Simulation summary

Compound	Symmetry	Method	Result
Sc-Sn compound Sc3Sn	P6_3/mmc	MVS	density of states N(E) averaged over approximately EF ± 0.2 eV 1.418 states/eV per atom
manganese tungsten boride Mn3WB8	Fmmm	r2SCAN+rVV10	formation enthalpy -0.3 eV atom⁻¹